{"formula": "Rb3ThCl7", "sg": "Cm", "xc": "DFT-r2SCAN", "Eg (r2SCAN, no SOC) [eV]": 4.46}
{"formula": "LaCm₂N₃", "sg": "C2/m", "xc": "DFT-r2SCAN", "number of 5d electrons per lanthanum atom in filled states": 1.4, "occupied La 5d band centre relative to EF [eV]": -2.41, "number of 4f electrons per lanthanum atom in filled states": 0.2, "occupied La 4f band centre relative to EF [eV]": -1.95, "number of electrons in occupied 6d states per curium atom": 1.4, "mean energy of the occupied curium 6d states measured from EF [eV]": -2.41}